Simulation summary

| compound | symmetry | case | method | result |
|---|---|---|---|---|
| ZrSn3S6Te2 | P3m1 | - | r2SCAN+D3(BJ) | density of electronic states g(E) within roughly 0.4 eV on either side of the Fermi level 0.188 states/eV per atom |
| Ga4NP3 | P3m1 | -1% uniaxial strain along [1-100] | PBEsol+D3(BJ) | calculated bandgap energy 0.00 eV |
| C28H14O6 | P21/c | under 2 GPa pressure | LDA | me* 1.98 m0 |
| K2HfBr5I | I4mm | on the lattice of Tl2HfBr5I | M11 | calculated bandgap energy 8.72 eV |